Calculated properties

Stillinger-Weber (force field) predicts that Cd5STe4 (space group R3m) (remark: without LO-TO splitting) has a highest Γ-point phonon frequency of 330 cm⁻¹.
rVV10 predicts that Sb2S2Se (space group R-3m) (-2.25% biaxial strain in the (0001) plane) (remark: doubtful) has a total energy per atom referenced to zero strain of 8.122 meV per atom.
DFT-PBEsol predicts that BeZnSnSiP4 (space group I-4) (remark: doubtful) has a static relative permittivity of 13.
DFT-PBEsol gives A15 Cr3Si (-2.4% biaxial strain in the (110) plane) an electronic density of states near the Fermi level (within about 0.2 eV) of 0.637 states/eV per atom, a total energy per atom referenced to zero strain of 22.66 meV per atom and an average in-plane stress (σxx + σyy)/2 (tensile > 0) of -14.14 GPa.
hybrid DFT (HSE06) gives YRu2GaSi (space group I4mm) (remark: doubtful: it includes the strain energy of another functional's geometry) a formation energy from the elements of -0.8 eV atom⁻¹.
PET-OMAD-S+D3(BJ) (machine-learned potential) predicts that MgTiRhIn (space group F-43m) has a volume per atom of 16 Å3/atom.
PET-OMAD-S (machine-learned potential) predicts that TiVW2N4 (space group Amm2) has a volume per atom of 9 Å3/atom.
hybrid DFT (HSE06) gives YTi2Rh3 (space group P4/mmm) a bulk modulus B of 167 GPa.
DFT (r2SCAN) predicts that HfNb2 (space group Cmcm) (on the lattice of TiNb2) (remark: without LO-TO splitting) has a highest Γ-point phonon frequency of 227 cm⁻¹.
SevenNet-l3i5 (machine-learned potential) predicts that Li2Cd2PBi (space group R3m) (remark: without LO-TO splitting) has a highest Γ-point phonon frequency of 304 cm⁻¹.
DFT (r2SCAN) gives NaHTe (space group P2_1/m) (remark: doubtful: two programs disagree under PBEsol) a lowest Γ-point phonon frequency excluding acoustic modes (imaginary reported as negative) of 30.00 cm⁻¹.
r2SCAN+SOC predicts that Ta4CoP (space group I422) has a volume per atom of 15 Å3/atom.
PET-OMAD-S (machine-learned potential) predicts that BiGaO3 (space group R3c) has a volume per atom of 12 Å3/atom.
hybrid DFT (HSE06) predicts that Ca4TeSBr2 (space group P2/m) has a bulk modulus B of 31 GPa.
hybrid DFT (HSE06) gives Sc3Al2GaN6 (space group P3m1) a calculated electronic band gap of 3.9 eV.
SevenNet-l3i5 (machine-learned potential) predicts that MgAs2O6 (space group P-31m) (-2.4% uniaxial strain along [11-20]) has a volume per atom of 10 Å3/atom.
r2SCAN+D3(BJ)-ATM gives BaTa2F6 (space group P-31m) (remark: doubtful) a hole eff. mass (directional harmonic avg.) of 0.233 m₀.
N12 gives MgCdZn2O4 (space group Cmmm) a volume per atom of 10 Å3/atom.
DFT-PBEsol predicts that LiSr2AsO (space group P4/mmm) has a lowest Γ-point phonon frequency excluding acoustic modes (imaginary reported as negative) of 74.31 cm⁻¹.
hybrid DFT (HSE06) gives HfTaCoNi (space group Amm2) a lowest Γ-point phonon frequency excluding acoustic modes (imaginary reported as negative) of 102.5 cm⁻¹.
DFT-PBEsol predicts that AlYGaSn (space group Pmmm) has a polycrystalline longitudinal sound velocity of 4.505 km s⁻¹, an isotropic aggregate VS of 2.507 km s⁻¹ and a θD^el of 301.9 K.
DFT (r2SCAN) predicts that CuVN2 (space group R-3m) has a basal-plane resistivity scaling figure of merit (ρ0λ) of 22.06 10⁻¹⁶ Ω m² and a ρλ product along [001] of 18.24 10⁻¹⁶ Ω m².
DFT (r2SCAN) gives KGeSb (space group P6_3mc) a calculated electronic band gap of 0.5 eV.
DFT (r2SCAN) gives CoNi2 (space group I4/mmm) (+0.5% biaxial strain in the (001) plane) a net magnetic moment μ of 1.1 Bohr magnetons per atom.